Task: estimate the r²SCAN result for GdScO3 (space group R-3).
Answer: E$_{hull}$ 73 meV per atom, cohesion energy 7.04 eV/atom and density ρ 6.22 g/cm^3
Experimentally, GdScO3 (perovskite, Pnma) has a density of 6.638 g/cm³ (from unit-cell volume).